DFT results

formula & symmetry & system & experiment & theory & remark & result \\
\hline
PdPtSi$_{2}$ & Pmc2$_{1}$, No. 26 & (010)-oriented surface, 6.0 Å thick film & - & RPBE & - & work function 4.58 eV \\
FeNb$_{4}$Si & P4/mcc, No. 124 & - & - & GGA-PBE & - & energy of formation -0.31 eV/atom \\
ferroelectric NaNO$_{2}$ & - & (100)-oriented surface, 3.5 Å thick film & - & PET-OMat-S+D3(BJ) (machine-learned potential) & - & surface energy 0.29 J/m2 \\
SiSn & Cm & neutral Sn vacancy (site 2 of 5), 30-atom cell & - & LAK & - & density of states within about 0.4 eV of the Fermi level 0.214 states/eV per atom \\
CuAu-ordered Ga$_{2}$PAs & - & Se$_\text{As}$ center, x_Se = 25% & undoped GaP0.5As0.5 (alloy, F-43m): band gap = 2.05 eV & DFT-LDA & - & theoretical widest gap near the Fermi level 0.476 eV; theoretical gap between filled and empty levels 0.000 eV \\
Mo3RuSi4 & P-6m2 & - & - & GGA-PBEsol & - & density of states within about 0.4 eV of the Fermi level 0.383 states/eV per atom; energy of mixing from RuSi and MoSi in the P-6m2 structure -36.38 meV/atom \\
CdZnSSe & P3m1 & neutral Cd vacancy (next to 3 S and 1 Se), 32-atom cell, from the pure elements & - & PET-OMat-S (machine-learned potential) & - & defect formation energy 3.07 eV \\
WNbS$_{2}$Se$_{2}$ & Pmm2, No. 25 & Cl$_\text{Se}$ center (next to 1 Nb and 2 W), x_Cl = 25% & - & r²SCAN+rVV10 & doubtful & density of states within about 0.4 eV of the Fermi level 0.242 states/eV per atom \\